Computed values

Q: What does rev-vdW-DF2 give for ordered Ta0.5Nb0.5N (#26)?
A: The density of states within about 0.2 eV of the Fermi level is 0.292 states/eV per atom.